Calculated properties

Compound  Space group  System  Method  Remark  Result
WPd3  -  (100) slab, approximately 9 Å in thickness, {0001}-oriented in the parent hexagonal frame, nickel in place of the outermost palladium  hybrid DFT (HSE06)  -  electronic density of states near the Fermi level (within about 0.2 eV) 0.609 states/eV per atom
tetragonal RhSn2  I4/mcm, No. 140  As(Sn) center, x_As = 6.25%  DFT (r2SCAN)  -  electronic density of states near the Fermi level (within about 0.4 eV) 0.370 states/eV per atom
tetragonal Ta5Ru3  P4/mmm, No. 123  -  hybrid DFT (HSE06)  -  electronic density of states near the Fermi level (within about 0.2 eV) 0.860 states/eV per atom
hexagonal PuCl3  P6_3/m, No. 176  neutral V(Pu) center, 24-atom simulation cell, Pu-rich chemical potentials  MACE-MPA-0 (machine-learned potential)  -  defect formation energy 6.87 eV
rhombohedral VTlF2  R-3m, No. 166  -  DFT (r2SCAN)  -  a-axis lattice constant 3.283 Å; c 25.03 Å; ρ 6.255 g/cm3; average distance from each atom to its closest neighbor 2.392 Å; minimum interatomic distance 2.100 Å
tetragonal ScHfAu4(110)  P4/mmm, No. 123  7.5 Å thick layer  hybrid DFT (HSE06)  -  electronic density of states near the Fermi level (within about 0.2 eV) 0.485 states/eV per atom
tetragonal YSc6Se8  I4/mmm, No. 139  Cl(Se) center (6-fold site), 1 of 16 replaced  MS1  doubtful: the cell isn't fully relaxed  electronic density of states near the Fermi level (within about 0.4 eV) 0.403 states/eV per atom
monoclinic Rb2P2MnS6(010)  P2_1/c, No. 14  18.3 Å thick layer  DFT (LDA)  -  net magnetic moment μ 0.45 μB per atom
tetragonal DyNiSb2(100)  P4/nmm, No. 129  4.3 Å thick layer  PBEsol+SOC  -  net magnetic moment μ 1.13 μB per atom
rhombohedral Zr4SO3H4Br4  R3m, No. 160  -  evGW@r2SCAN  -  theoretical Eg 4.72 eV
tetragonal LaRuFeSi2(100)  I-4m2, No. 119  8.2 Å thick layer  vdW-DF-cx  -  net magnetic moment μ 0.24 μB per atom
tetragonal CuInTe2  I-42d, No. 122  Mn(Cu) center, 1 of 10 replaced  PBEsol+DMFT  -  largest screened d-shell local moment in the paramagnetic phase 4.792 μB; largest instantaneous d-shell magnetic moment 4.816 μB
MoO2Cl2  -  free-standing 2D crystal  HSEsol  -  CBM depth below vacuum 5.46 eV
tetragonal Ti5Pd  P4/mmm, No. 123  -  BLYP  -  electronic density of states near the Fermi level (within about 0.2 eV) 1.327 states/eV per atom
monoclinic InGa5PAs5  Pm, No. 6  Zn(Ga) center (site 4 of 5), 1 of 10 replaced  r2SCAN+D3(BJ)  -  theoretical largest Eg near the Fermi energy 0.959 eV; theoretical HOMO-LUMO gap 0.000 eV
rhombohedral Y8Si3Te3Se  R-3m, No. 166  neutral V(Si) center, supercell of 30 atoms  hybrid DFT (HSE06)  -  electronic density of states near the Fermi level (within about 0.4 eV) 0.385 states/eV per atom
rhombohedral Sc3S2(11-20)  R-3m, No. 166  3.6 Å thick layer  DFT (r2SCAN)  -  average distance from each atom to its closest neighbor 2.503 Å; film thickness (nucleus to nucleus) 2.112 Å; minimum interatomic distance 2.485 Å
hexagonal Sc3Pd2Zn3(10-10)  P-62m, No. 189  17.9 Å thick layer  HISS+SOC  -  work function Φ 3.29 eV
V3Pd4  Cmmm  Ag substituting for Pd (15-fold site), 1 in 16  DFT (r2SCAN)  -  electronic density of states near the Fermi level (within about 0.4 eV) 0.845 states/eV per atom
antiperovskite Ba3SnO  Pm-3m, No. 221  Si(Sn) center, 1 of 7 replaced  hybrid DFT (HSE06)  -  energy of substitution 1.35 eV
orthorhombic Sn2InSbSe5  Cmc2_1, No. 36  free-standing 2D crystal, 1L  HSE12s  -  ionization potential (IP) 5.32 eV
rhombohedral SrCa2Zn2Si2  R-3m, No. 166  neutral Ca(i) center, 28 atoms per supercell, pure elements as reference  r2SCAN-L  doubtful: it includes the strain energy of another functional's geometry  defect formation energy 1.57 eV
Au4GeBi2  P21/m  neutral Ge interstitial, 28-atom cell, from the pure elements  SevenNet-l3i5 (machine-learned potential)  -  defect formation energy 0.43 eV
monoclinic MnOF2(010)  P2_1/c, No. 14  4.9 Å thick layer  DFT (r2SCAN)  -  ionization potential (IP) 6.31 eV